Formula  Method  Remark  Schottky barrier Φn [eV]  Schottky barrier Φp [eV]  measured
CrB-type NiB(110)/perovskite YScO3(001) Schottky contact  r2SCAN+rVV10 with HSE06 band edges  this method failed a lab check: a barrier's change between two metals on one substrate  4.28  2.02  -
film of Sc on GaAs(110)  r2SCAN with HSE06 band edges  this method failed a lab check: a barrier's change between two contacts on one III–V crystal; this method failed a lab check: a barrier's change between two nitrides or other such compounds on Si or Ge  0.385  0.841  Sc on GaAs: Schottky barrier for electrons 0.71 eV (film, 1e+16 carriers per cm³, MOCVD-grown GaAs, metal deposited in UHV, I-V)
I-4 Ni3P(110) on P-3m1 Ag2BaS2(10-11), fit 2  r2SCAN+rVV10 with HSE06 band edges  this method failed a lab check: a barrier's change between two metals on one substrate  0.509  1.48  -
α-Al(100)/tetragonal BaHfN2(001) Schottky contact  r2SCAN+rVV10 with HSE06 band edges  this method failed a lab check: a barrier's change between two metals on one substrate  1.64  0.502  -
hexagonal Mg(10-11)/cubic CaO(100) Schottky contact  r2SCAN+rVV10 with HSE06 band edges  this method failed a lab check: a barrier's change between two metals on one substrate  1.17  4.14  -
cubic ZrMo2(111)/antifluorite Be2C(111) Schottky contact  r2SCAN+rVV10 with HSE06 band edges  this method failed a lab check: a barrier's change between two metals on one substrate  0.753  1.16  -
P63/mmc Ti(0001) on P6322 BaAl2O4(0001)  r2SCAN+rVV10 with HSE06 band edges  this method failed a lab check: a barrier's change between two metals on one substrate  1.20  4.44  -
Sc(10-10)/monolayer MoSSe (S side down) junction  r2SCAN+rVV10 with HSE06 band edges  the sheet didn't stay whole; this method failed a lab check: a barrier's change between two contacts, against spectra  0.831  1.12  -